formula	symmetry	theory	remark	lead of the best antiparallel order over parallel spins by the RPA [meV per magnetic atom]
cobalt trifluoride (CoF3)	C2/c	derived from the RPA on the spins' coupling (on r2SCAN+U's orbitals)	-	103
FeCN3H6S2	P-1	derived from the RPA on the spins' coupling (on r2SCAN+U's orbitals)	-	563
Fe(CH6N3)2(SO4)2F	C2/c	derived from the RPA on the spins' coupling (on r2SCAN+U's orbitals)	-	27
Mn2SiTe4	P-4m2	derived from the RPA on the spins' coupling (on r2SCAN+U's orbitals)	-	372
Fe2OCl4	Cmc21	derived from the RPA on the spins' coupling (on r2SCAN+U's orbitals)	-	230
FePdTeO6	P312	derived from the RPA on the spins' coupling (on r2SCAN+U's orbitals)	too small to rank the orders	3
SrCu2Ni2F12	Pn-3	derived from the RPA on the spins' coupling (on r2SCAN+U's orbitals)	-	173
BaMo2O2(P2O7)2	P21/c	derived from the RPA on the spins' coupling (on r2SCAN+U's orbitals)	too small to rank the orders	1
MgV3Si2O8	Cmcm	derived from the RPA on the spins' coupling (on r2SCAN+U's orbitals)	-	277
KMn2AsTe	I4mm	derived from the RPA on the spins' coupling (on r2SCAN+U's orbitals)	-	306